## monoclinic SrAg2MnV2O8 (C2/c, no. 15), (10-2) surface, terminated by O over O, O and V
r2SCAN+U results
moment within spheres of topmost atoms (Mn): 3.97 μB

## thiospinel copper thiochromite, (111) surface, terminated by a half layer of Cr over Cu
r2SCAN results
moment within spheres of topmost atoms (Cr): 2.94 μB

## triclinic C16H12MnN2O4 (P-1, no. 2), (011) surface, terminated by NH over H (out of CH), C, C, 2 C (out of C2H) and H
r2SCAN+rVV10 results
moment within spheres of topmost atoms (Mn): 4.09 μB

## monoclinic Sr2FeUO6 (P21/c, no. 14), (010) surface, terminated by O over O
r2SCAN+U results
moment within spheres of topmost atoms (Fe): 3.20 μB

## CrVO4-type titanium(III) phosphate (Cmcm, no. 63), (110) surface, terminated by P over O
r2SCAN+U results
moment within spheres of topmost atoms (Ti): 0.00 μB

## hexagonal Ti3Fe2Ga3 (P-62m, no. 189), (10-10) surface, terminated by a half layer of TiGa over Ga
r2SCAN results
moment within spheres of topmost atoms (Ti): 0.63 μB

## monoclinic Zr3Fe (C2/m, no. 12), (100) surface, terminated by Zr over 2 Zr
r2SCAN results
moment within spheres of topmost atoms (Fe): 1.36 μB

## tetragonal Ti4CrSi3 (I4/mcm, no. 140), (211) surface, terminated by Ti over 2 Ti
r2SCAN results
moment within spheres of topmost atoms (Cr): 3.09 μB

## orthorhombic NbFeAs (Pnma, no. 62), (001) surface, terminated by Fe over As
r2SCAN results
moment within spheres of topmost atoms (Fe): 2.99 μB

## cubic Ni2AlO4 (Fd-3m, no. 227), (111) surface, terminated by a half layer of Ni over Al
r2SCAN results
moment within spheres of topmost atoms (Ni): 1.53 μB

## Fe7Al2 (P-3m1), (10-10) surface, ending in half a plane of Fe over Fe2Al
r2SCAN results
moment within spheres of topmost atoms (Fe): 2.88 μB

## EuRu2Ge2 (I4/mmm), (103) surface, ending in Ru over Ge
r2SCAN results
moment within spheres of topmost atoms (Eu): 6.80 μB